Calculated properties

Li-Ni-Sn compound Li₂NiSn₂ (No. 141)
functional: r2SCAN meta-GGA
r2SCAN resistivity of a square wire of width 8 nm at 300 K: 22.0 μΩ·cm

La-In-Sn compound LaInSn₂ (No. 123)
functional: r2SCAN meta-GGA
r2SCAN resistivity of a square wire of width 8 nm at 300 K: 35.7 μΩ·cm

Ru-Rh-Al compound RuRhAl₂ (No. 225)
functional: r2SCAN meta-GGA
r2SCAN resistivity of a square wire of width 8 nm at 300 K: 12.7 μΩ·cm

Mg-Rh-Al compound MgRh₄Al₃ (No. 123)
functional: r2SCAN meta-GGA
r2SCAN resistivity of a square wire of width 8 nm at 300 K: 25.3 μΩ·cm

Ni5Al4Sn (P4/mmm)
functional: r2SCAN meta-GGA
r2SCAN resistivity of a square wire of width 8 nm at 300 K: 17.5 μΩ·cm

Ca-Ag compound CaAg (No. 63)
functional: r2SCAN meta-GGA
r2SCAN resistivity of a square wire of width 8 nm at 300 K: 16.2 μΩ·cm

Li2Pt3Be (P-3m1)
functional: r2SCAN meta-GGA
r2SCAN resistivity of a square wire of width 8 nm at 300 K: 9.5 μΩ·cm

rocksalt SnSb (No. 225)
functional: r2SCAN meta-GGA
r2SCAN resistivity of a square wire of width 8 nm at 300 K: 17.0 μΩ·cm

Li-Sn compound Li₃Sn (No. 225)
functional: r2SCAN meta-GGA
r2SCAN resistivity of a square wire of width 8 nm at 300 K: 28.3 μΩ·cm

Mg-Pd-Pt-Zn compound Mg₂PdPt₄Zn₃ (No. 47)
functional: r2SCAN meta-GGA
r2SCAN resistivity of a square wire of width 8 nm at 300 K: 12.2 μΩ·cm

Pt₂Si (platinum silicide) (No. 139)
functional: r2SCAN meta-GGA
r2SCAN resistivity of a square wire of width 8 nm at 300 K: 11.3 μΩ·cm

Ca-Pd-Zn compound Ca₂Pd₂Zn (No. 71)
functional: r2SCAN meta-GGA
r2SCAN resistivity of a square wire of width 8 nm at 300 K: 14.0 μΩ·cm

Na-Ca compound NaCa₄ (No. 194)
functional: r2SCAN meta-GGA
r2SCAN resistivity of a square wire of width 8 nm at 300 K: 23.1 μΩ·cm

BaNi₂P₂ (barium nickel phosphide) (No. 139)
functional: r2SCAN meta-GGA
r2SCAN resistivity of a square wire of width 8 nm at 300 K: 33.8 μΩ·cm

LaThBeSi₃ (lanthanum thorium beryllium silicide) (No. 44)
functional: r2SCAN meta-GGA
r2SCAN resistivity of a square wire of width 8 nm at 300 K: 25.1 μΩ·cm

Li-Mg-Pb compound Li₃MgPb₄ (No. 229)
functional: r2SCAN meta-GGA
r2SCAN resistivity of a square wire of width 8 nm at 300 K: 23.7 μΩ·cm